Task: estimate the GGA-PBEsol result for the (001) facet of CoCu in P2/m (6.1 Å film).
Answer: N(E) within ~0.2 eV of E_F 1.005 states/eV per atom, spin polarisation in the vicinity of the Fermi level -65.86 % and largest local magnetic moment (spin contribution) 1.717 μB

Task: estimate the GGA-PBE result for WMo₂N₃ in P6̄m2.
Answer: N(E) within ~0.2 eV of E_F 0.535 states/eV per atom

Q: What does revPBE give for the (100) facet of η2-AlCu in C2/m (15.9 Å film)?
A: The N(E) within ~0.2 eV of E_F is 0.249 states/eV per atom.

Q: What does GGA-PBE give for the (010) surface of CrFeTe2 in Imm2 (11.4 Å film)?
A: The N(E) within ~0.2 eV of E_F is 0.698 states/eV per atom, the spin polarisation in the vicinity of the Fermi level is -17.30 % and the largest local magnetic moment (spin contribution) is 3.401 μB.

Task: estimate the LDA result for B2 WMo in Pm-3m.
Answer: N(E) within ~0.2 eV of E_F 0.503 states/eV per atom and mean magnitude of the group velocity on the Fermi surface 6.347 10⁵ m/s

Q: What does r²SCAN give for FeCoPd2 in Pmmm?
A: The N(E) within ~0.2 eV of E_F is 0.691 states/eV per atom, the mean magnitude of the group velocity on the Fermi surface is 4.016 10⁵ m/s, the spin polarisation in the vicinity of the Fermi level is -63.43 % and the largest local magnetic moment (spin contribution) is 3.336 μB.

Task: estimate the LDA result for the (112̄0) facet of AlB2-type titanium diboride in P6/mmm (9.1 Å film).
Answer: N(E) within ~0.2 eV of E_F 0.461 states/eV per atom

Q: What does GGA-PBE give for the (100) facet of ordered Zr₀.₅Ti₀.₅Si in Pmn2₁ (5.6 Å film)?
A: The N(E) within ~0.2 eV of E_F is 0.527 states/eV per atom.

Task: estimate the GGA-PBEsol result for a (001) slab of tungsten (about 8 Å thick, with Mo for the outermost W).
Answer: N(E) within ~0.2 eV of E_F 0.820 states/eV per atom

Q: What does GGA-PBEsol give for the (100) surface of ThMn2Ge2 in I4/mmm (6.0 Å film)?
A: The N(E) within ~0.2 eV of E_F is 0.965 states/eV per atom, the spin polarisation in the vicinity of the Fermi level is -13.19 % and the largest local magnetic moment (spin contribution) is 2.578 μB.

Q: What does GGA-PBEsol give for the (010) surface of SnGe in Imm2 (19.7 Å film, hydrogen-capped)?
A: The N(E) within ~0.2 eV of E_F is 0.017 states/eV per atom.

Q: What does RPBE give for the (010) facet of TiWSi₄ in Amm2 (8.4 Å film)?
A: The N(E) within ~0.2 eV of E_F is 0.587 states/eV per atom.

Q: What does PBE+SOC give for a (001) slab of titanium disilicide (about 8 Å thick, with Hf for the outermost Ti)?
A: The N(E) within ~0.2 eV of E_F is 0.545 states/eV per atom.

Q: What does r2SCAN+rVV10 give for the (110) surface of Ta in Im-3m (9.3 Å film)?
A: The N(E) within ~0.2 eV of E_F is 1.222 states/eV per atom.

Q: What does PBE+SOC give for the (110) facet of body-centered tetragonal tin in I4/mmm (10.3 Å film) (remark: doubtful)?
A: The N(E) within ~0.2 eV of E_F is 0.506 states/eV per atom.

Task: estimate the GGA-PBEsol result for Ga₂AlAsSb₂ in I4̄m2.
Answer: N(E) within ~0.2 eV of E_F 0.370 states/eV per atom

Task: estimate the GGA-PBE result for the (001) facet of monoclinic cobalt diantimonide (11.7 Å film).
Answer: N(E) within ~0.2 eV of E_F 0.642 states/eV per atom

Q: What does GGA-PBEsol give for NbPSe in Immm?
A: The N(E) within ~0.2 eV of E_F is 0.470 states/eV per atom.

Task: estimate the revPBE result for the (10-10) surface of InSn in P63/mmc (4.0 Å film) (remark: doubtful).
Answer: N(E) within ~0.2 eV of E_F 0.716 states/eV per atom

Q: What does r²SCAN give for the (0001) facet of Li₃Ga₂ in R3̄m (4.6 Å film)?
A: The N(E) within ~0.2 eV of E_F is 0.511 states/eV per atom.

Q: What does GGA-PBE give for the (11-20) surface of Mg2Sn2As3 in R3m (10.1 Å film)?
A: The N(E) within ~0.2 eV of E_F is 0.157 states/eV per atom.

Task: estimate the GGA-PBEsol result for RuNiSi in P6̄2m.
Answer: N(E) within ~0.2 eV of E_F 1.101 states/eV per atom

Task: estimate the revPBE result for a (110) slab of RuNi (about 9 Å thick ({100} on the underlying cubic axes), with Fe for the outermost Ru).
Answer: N(E) within ~0.2 eV of E_F 1.286 states/eV per atom, spin polarisation in the vicinity of the Fermi level -31.24 % and largest local magnetic moment (spin contribution) 3.067 μB

Q: What does PBEsol+D3(BJ) give for the (100) surface of Ca2Au2Pb in P4/mbm (11.9 Å film) (remark: doubtful)?
A: The N(E) within ~0.2 eV of E_F is 0.484 states/eV per atom.

Task: estimate the PBE+D3(BJ) result for hafnium ditelluride in P3̄m1.
Answer: N(E) within ~0.2 eV of E_F 0.297 states/eV per atom and mean magnitude of the group velocity on the Fermi surface 5.168 10⁵ m/s

Q: What does WC give for the (100) facet of BaAl₄ in I4/mmm (6.8 Å film)?
A: The N(E) within ~0.2 eV of E_F is 0.618 states/eV per atom.

Task: estimate the rVV10+U result for a (001) slab of cobalt monoxide (about 12 Å thick, with Mg for the outermost Co).
Answer: N(E) within ~0.2 eV of E_F 0.347 states/eV per atom, spin polarisation in the vicinity of the Fermi level -99.87 % and largest local magnetic moment (spin contribution) 2.764 μB

Task: estimate the r²SCAN result for MnP-type rhodium germanide.
Answer: N(E) within ~0.2 eV of E_F 0.479 states/eV per atom

Task: estimate the vdW-DF-cx result for a (010) slab of NbMn (about 11 Å thick ({110} on the underlying cubic axes), with Cr for the outermost Mn).
Answer: N(E) within ~0.2 eV of E_F 1.088 states/eV per atom, spin polarisation in the vicinity of the Fermi level 13.35 % and largest local magnetic moment (spin contribution) 1.477 μB

Q: What does GGA-PBEsol give for the (010) facet of PtPdGeSi in P2₁/m (5.4 Å film)?
A: The N(E) within ~0.2 eV of E_F is 0.441 states/eV per atom.

Q: What does r²SCAN give for the (101̄1) facet of Sn₄As₃ in R3̄m (3.5 Å film) (remark: doubtful)?
A: The N(E) within ~0.2 eV of E_F is 0.306 states/eV per atom.

Q: What does vdW-DF-cx give for the (001) facet of CoGa₂ in P4/mmm (11.4 Å film)?
A: The N(E) within ~0.2 eV of E_F is 0.692 states/eV per atom.